[DFT-r2SCAN] amorphous In-Ga-Zn oxide (In:Ga:Zn = 1:1:2), O atom (bonded to 3 Zn at 1.83 to 1.91 Å), defect-free, quenched sample 7 (remark: such values missed their lab check; a learned potential made the glass): ¹⁷O NMR quadrupolar coupling parameter C_Q = 4.06 MHz, EFG asymmetry parameter η = 0.40
[one-shot HSE06 on r²SCAN+rVV10 orbitals and geometries] slab model of the orthorhombic Pca21 HfO2 (011) surface (free-standing, 8 cation layers), polarization along c, H2O adsorbed on both sides, 1 per side per 37 Å² surface cell (remark: the same calculation in r2SCAN+rVV10 missed its lab check; includes the effect of the field from its faces' net charge; the bare film is only metastable; it may have no barrier to the lower form; only metastable): adsorption energy per H2O relative to the bare film (negative if favorable) = -1.865 eV
[a collision-limit estimate on ωB97M(2)//PBE0-D3(BJ)] gas-phase reaction Ru(CO)4(CNMe) → Ru(CO)4 + CNMe, CNMe: methyl isocyanide (remark: not checked against measurements): log10 of an upper bound on the high-pressure rate constant in s⁻¹ at 200 °C = -0.2
[B3LYP-D4/C-PCM] the fourth transition state in the aqueous cleavage of the Si-Si bond of SiF3-SiH(SiH3)2 (a cluster model of silicon) by water, 3 further explicit waters, in pure water, associative path; at this point: Si-Si breaks and 2 H transfers: length of the Si–Si bond to the leaving group = 3.254 Å, imaginary frequency (absolute value) = 133 cm⁻¹
[r²SCAN+rVV10] α-cristobalite SiO2(101) with 4.9 single silanols per nm², reaction O-Co(C5H5)* + HCOOH → O-Co(O2CH)* + CpH (co-reactant's ligand exchange; following O-H* + CoCp2 → O-Co(C5H5)* + CpH; the grafted Co is bonded to one O and one OH of the surface), 1.63 nm² cell (remark: the reference surface isn't in its lowest form): Co-O bond length of the newly formed bond in the product = 2.03 Å
[DFT-r2SCAN] a-In–Ga–Zn–O with cation ratio In:Ga:Zn = 1:3:6, 7 In atoms, pristine structure from quench run 5 (remark: not checked against measurements; a learned potential made the glass): rms deviation of per-atom initial-state In 1s shifts from their mean = 0.28 eV, minimum initial-state In 1s binding energy shift relative to the mean = -0.44 eV, highest initial-state In 1s binding energy minus the mean for the same atoms = 0.45 eV
[rev-vdW-DF2] sublimation 1/2 In2(C5H9O2)2(C4H9)4(s) → InC13H27O2(g) (C5H9O2 has SMILES [O-]CC1CCCO1, C4H9 has SMILES [CH2-]C(C)C), hypothetical molecular crystal isostructural with the Al analogue, space group P-1, 1 f.u. per primitive cell (remark: this method missed its lab check on differences between like compounds; probably too high, as the crystal has no thermal expansion or disorder): molar entropy of sublimation at T = 298 K and p = 1 bar = 253 J/(mol K)
[r²SCAN+rVV10//rev-vdW-DF2] SiH3Cl* → SiH3* + Cl* over Si-terminated NiSi2(111) in the presence of 5.2 CH2CHCH2 per nm², 1.15 nm² surface supercell (remark: the same calculation in rev-vdW-DF2 missed its lab check on clean surfaces' barriers; the layer has a lower arrangement that the search missed; the surface itself rearranges; the layer rearranges into a higher form than its reference, and a lower one may exist; the search may have missed a lower arrangement of the layer; only an estimate, as no saddle converged): TS energy vs. gas-phase reactant = 1.94 eV, E_TS(covered) − E_TS(clean), both relative to the gas phase = 1.63 eV
[r²SCAN on HSE06 geometries] 4H-SiC in P63mc, Ir on Si's site, 4H polytype, charge -2, spin 3/2, on the hexagonal site of Si, about C3v symmetry, nucleus: C with 3 Si at 1.82 to 1.83 Å and 1 Ir at 2.06 Å, 2.06 Å from the atom with the most spin, mean of 3 alike: local spin population from Voronoi analysis = 0.181 electrons
[B3LYP-D4/C-PCM] wet-etch step in which aqueous HF2⁻ breaks the Zr-O bond of the ZrO2 cluster model Zr(OH)3-OZr(OH)3, with 2 extra explicit water molecules and 1 M etchant, route where the new group first attaches to the metal (remark: this method missed its lab check; the metal has fewer neighbors than in many solids, so may react far more easily than its film; the metal may hold too few waters; ωB97M-V's barriers on metals are below measured ones; forms with a further bridge, which can be much lower, were left out): increase in Gibbs energy at 25 °C across the pair of points setting the barrier in ωB97M-V = 56.6 kJ mol⁻¹
[DFT-r2SCAN] Si substituting for Mo at the coincidence interface of tetragonal MoSi2(110) with Si-terminated 3C-SiC(111), Mo replaced by an antisite 1.2 Å from the interface, coverage one antisite per 0.71 nm², 4 and 9 surface cells matched, relative rotation 0.1°, SiC strained -2% and -2.3% (remark: not checked against measurements; an idealized interface, with no sites tried inside the SiC): segregation energy relative to a substitutional site in bulk MoSi2 (negative = favorable segregation) = -2.76 eV
[HSE06 on r²SCAN geometries] a-In–Ga–Zn–O with cation ratio In:Ga:Zn = 5:1:3, In atom (neighbours O at 2.07, 2.12, 2.15 and 2.23 Å; nearest metal Ga at 2.98 Å; 2.04 Å from the defect) with the most spin in its sphere at an O vacancy with one H 2.3 Å away (charge 0; as H on metal; the missing O was bonded to 3 In and 1 Zn; the metals nearest to the vacant site are In at 1.9 Å, In at 2.0 Å, In at 2.7 Å, Zn at 2.7 Å and In at 3.4 Å) (remark: a learned potential made the glass; the structure isn't a minimum in HSE06; this form is never the stable one in HSE06): local s spin magnetization inside the PAW sphere = 0.057 electrons, p-electron spin moment of the atom within its PAW sphere = 0.058 electrons, d component of the site-projected spin magnetisation (PAW sphere) = 0.010 electrons